| Compound | Space group | Case | lab value | Method | Remark | Result |
|---|---|---|---|---|---|---|
| NbNiP8 | P-31c | wavelength: 633, thickness: 10 | - | PBEsol | - | lowest principal plasma energy 2.59 eV; ωp,mid/ωp,max (principal values) 1; R at 633 nm 55 %; −Re(ε)/Im(ε) at a wavelength of 633 nm 0.00; CIE L* 77; redness (a*) 2 |
| CaIrO3-type sodium zinc fluoride | - | - | - | r2SCAN | - | ε∞ 2.19; frequency of the lowest-lying optical mode 71 cm⁻¹; top of the phonon spectrum at Γ with the LO–TO correction applied 508 cm⁻¹; Na vibrational wavenumber (in phase with its own images) 195 cm⁻¹ |
| MgZrIr2 | Fm-3m | - | - | PBEsol | - | square-wire resistivity ρ (w = 8 nm, T = 300 K) 68.9 μΩ-cm |
| CuAl2-type CuIn2 | I4/mcm | - | - | PBEsol | - | logarithmic average phonon frequency ω_log 10.2 meV; defect-free London length λL 26 nm; clean-limit coherence length 2384 nm; twice the first moment of the Eliashberg function α²F(ω) 66 meV² |
| LuCuSe2 | P2/m | - | LuCuSe2 (trigonal, P-3): density 7.35 g/cm³ (X-ray) | r2SCAN | - | density 7.41 g/cm³; E_hull (compound itself excluded from the hull) 15 meV atom⁻¹; atomisation energy per atom 4.67 eV atom⁻¹ |
| NaCoF3 | Pnma | - | - | r2SCAN+U | - | density 3.94 g/cm³; E_hull (compound itself excluded from the hull) -10 meV atom⁻¹ |
| Cs2LaAcO4 | P-3m1 | - | - | DD-r2SCANH with spin-orbit coupling | - | minimum direct energy gap less the fundamental gap with the dielectric-dependent hybrid DD-r²SCANH 0.00 eV |
| LiGa2Ge2 | P3m1 | - | - | PBEsol with the coupling to phonons | - | Sommerfeld coefficient 6.03 mJ/(mol K²) |
| AgI | Cmcm | - | AgI (cubic): band gap 2.8 eV | HSE06 | - | calculated Eg 1.97 eV |
| NaAlBr4 (sodium tetrabromoaluminate) | Cmcm | - | - | r2SCAN+rVV10 | - | calculated Eg 4.59 eV |
| rhombohedral BiAlO3 | - | - | - | r2SCAN | without LO-TO splitting | highest-frequency Γ mode without LO–TO splitting 743 cm⁻¹ |
| H20Si17O7F14 | P1 | - | - | r2SCAN+rVV10 | - | formation energy -1.55 eV atom⁻¹ |
| SrB2O4 (strontium metaborate) | R-3 | - | - | r2SCAN | - | ε∞ 2.48 |
| Li5InO4 | I-42m | - | - | the Bethe-Salpeter equation (on r2SCAN's bands) | - | BSE-calculated electron–hole binding energy of the lowest-lying spin-singlet exciton 0.761 eV; splitting between the lowest singlet and the lowest bright exciton 0.000 meV; first bright exciton's total oscillator strength 3.09 per nm³; oscillator strength of the first bright exciton along its strongest polarization direction 4.6 per nm³; energy of the lowest singlet exciton relative to the lowest triplet 300.1 meV |
| B19 VPt | - | - | - | r2SCAN | - | calculated Eg 0.00 eV |
| CuNbBr3Cl3 | R3 | - | - | HSE06 | - | calculated Eg^dir 1.56 eV |